Simulation summary

- hydrogen interstitial defect in a-Ga-Zn-O, Ga/Zn = 5/1, 174-atom cell, configuration 2: HISS + transition-state theory with r²SCAN prefactors (remark: a learned potential made the glass; the activation energy is too high, to judge by measurements) log10 of the defect's diffusivity in cm²/s (at 100 °C, Fermi level at the conduction band minimum, with trapping at charge -1) -24.2, log10 of the defect's diffusivity in cm²/s (at 200 °C, Fermi level at the conduction band minimum, with trapping at charge -1) -19.4, log10 of the defect's diffusivity in cm²/s (at 300 °C, Fermi level at the conduction band minimum, with trapping at charge -1) -16.3, log10 of the defect's diffusivity in cm²/s (at 400 °C, Fermi level at the conduction band minimum, with trapping at charge -1) -14.1